Simulation summary

With harmonic transition-state theory on optB88-vdW//rev-vdW-DF2, we obtain for SiI2OCH(CH3)2* → CH3CH(CH3)O* + SiI2* on TiSi2(021) (C49, Si-term., a < c < b) (remark: the same calculation in rev-vdW-DF2 missed its lab check on barriers) a log10 of the forward rate constant in s⁻¹ (200 °C) of 8.5, a log10 of the forward rate constant in s⁻¹ (300 °C) of 9.2 and a log10 of the forward rate constant in s⁻¹ (400 °C) of 9.7.
Calculations on a surface Al atom (bonded to 6 Ru and 2 Al, and to O of the adsorbate; level with the adsorbate-free surface's top heavy atom) beside reacted SOCl2 (split into OS (on Al and Ru) and 2 × Cl (on Al and Ru)) on bare RuAl(110) surface (coverage 1.00 per nm²) with PBEsol ΔSCF on r2SCAN+rVV10 geometries (remark: its lab check passed, but had no case like this; its calibration, in a metal, may not carry over; other products may be lower) yield a core-level Al 2p3/2 binding energy (from the Fermi level, calibrated to one measured line) of 72.29 eV.
With HSE06 + Boltzmann transport with a constant mean free path, we obtain for Zr2Ga (#140) (r2SCAN structure) (remark: the same calculation in r2SCAN missed its lab check) an apparent carrier density from the size of the mean Hall coefficient at 295 K of 3.39 ×10²² cm⁻³ and a Hall mobility at 295 K per nm of mean free path of 1.47 cm²/(V s).
With r2SCAN+rVV10, we obtain for polar Pca2₁ Hf0.5Zr0.5O2 containing Ca on 6.25% of cation sites together with compensating O-site vacancies on 3.12% of O sites (stress-free, one quasi-random Hf15Zr15Ca2O62 cell, uniform polarization reversal with the polar and spacer layers swapping roles) a mean travel of the anions relative to the cations of 0.490 Å and an effective charge of an anion over its travel of -1.97 e.
Calculations on a surface C atom (bonded to 3 H and Si; 0.7 Å below the surface's top heavy atom; one of 6 alike) of amorphous SiO2 surface with Si-CH3 species at an areal density of 4.1 nm⁻² with r2SCAN+rVV10 (remark: one small patch, and a learned potential made the glass) yield a bond length C-H of 1.09 Å and a bond length C-Si of 1.85 Å.
Calculations on the TS geometry for migration of atomic oxygen into Cu(110) (1.8 O atoms/nm², between its most stable site on the surface and that up to 2.15 Å deep) with rev-vdW-DF2 yield a largest displacement of a host atom of 1.16 Å and a strain energy of the host lattice of 1.38 eV.
Calculations on Si substituting for Mo at the Σ9 (114)[1-10] symmetric tilt grain boundary in bcc Mo (one Si atom per 0.21 nm² of boundary, pulled along its normal at 0 K with the lateral lattice held, 36-site bicrystal 4.5 Å across at its narrowest with boundaries 14 Å apart) with r²SCAN (remark: not checked against measurements; too small to tell from the scatter between runs) yield a change in the ideal tensile strength from the clean boundary's of -4.0 %.
Calculations on the gas-phase dissociative ionization e⁻ + MoCl5(NHtBu) → MoCl5 + NHtBu⁺ (rearranged) + 2 e⁻ with ωB97M-V//ωB97X-D3(BJ) (remark: not checked against measurements; the neutral has a lower form) yield a thermochemical threshold energy at 0 K of 6.10 eV.
With r2SCAN + Boltzmann transport with electron-phonon scattering, we obtain for Ti2InC MAX phase (remark: this method missed its lab check) a phonon-limited resistivity at 295 K (along a) of 8.54 μΩ cm, a phonon-limited resistivity at 295 K (along c) of 41.9 μΩ cm, a phonon-limited resistivity at 295 K (from the conductivity's mean over directions) of 11.6 μΩ cm and an electron mean free path at 295 K, as ρλ over the phonon-limited resistivity of 17.4 nm.
Calculations on Te on O's site in monoclinic ZrO2 (P21/c) (on the O site with 4 Zr neighbours at a mean 2.21 Å, net spin 0 μB at charge +6 and 1 μB at charge +5) with r2SCAN + one-dimensional multiphonon theory with HSE06 coupling (remark: it has rearranged away from the named sites; one charge is never the lowest (negative U); an unsure charge correction; one vibration describes it poorly; other routes probably dominate; such values missed their lab check badly, and real capture can be far faster) yield a direct multiphonon capture cross-section at 300 K (electron capture at charge +6) of 2.7e-19 cm².
Calculations on C2H2* → CHC* + H* on the Si-terminated Mo5Si3(110) surface with harmonic transition-state theory on RPBE//rev-vdW-DF2 yield a log10 of the forward rate constant in s⁻¹ (200 °C) of -3.1, a log10 of the forward rate constant in s⁻¹ (300 °C) of -0.2, a log10 of the forward rate constant in s⁻¹ (400 °C) of 1.9, a log10 of the backward rate constant in s⁻¹ (300 °C, per site at unit coverages) of 2.8 and a log10 of the reaction probability per collision from the gas (300 °C) of -0.3.
Calculations on a Mg substitutional on Sn in rutile SnO2 with HSE06 (remark: the host's gap may be too narrow) yield a transition level above valence band (-1/-2) of 1.25 eV and a transition level below conduction band (-1/-2) of 1.61 eV.